First-principles data

1. gaseous CuF(hfac)⁺, triplet, cation of: fluoro(hexafluoroacetylacetonato)copper: ωB97M-V//ωB97X-D3(BJ) (remark: the singlet is spin-contaminated, so the true gap is probably about twice this; a ground state's spin is unsure) electronic energy of the singlet relative to the triplet 0.02 eV